formula & space group & system & theory & remark & result \\
\hline
CsYS$_{2}$O$_{8}$ & P$\bar{3}$m1, #164 & fixed CsScS$_{2}$O$_{8}$ cell & r2SCAN+D3(BJ)-ATM & - & lowest ω$_{opt}$(Γ) (< 0 if imaginary) -120.7 1/cm; mean electronic dielectric constant ε$_{∞}$ 2.427; n$_{∞}$ (orientational average) 1.558; Δn (n$_{e}$ − n$_{o}$) 0.004 \\
Hg2Al & Cmmm & - & PBEsol & - & DOS near E$_{F}$ (about ±0.2 eV) 0.358 states/eV per atom \\
SrCaYAgSe4 & P2/m & +1.6% biaxial strain in the (001) plane, other dimensions held & r2SCAN & without LO-TO splitting & highest phonon wavenumber at q = 0 (without LO–TO splitting) 219 1/cm \\
Cs$_{2}$AlVTe$_{4}$ & C2, #5 & - & PBEsol+DMFT & - & maximum dynamically screened moment of a d shell in the paramagnetic state 2.173 μB; maximum equal-time d-shell moment 2.483 μB \\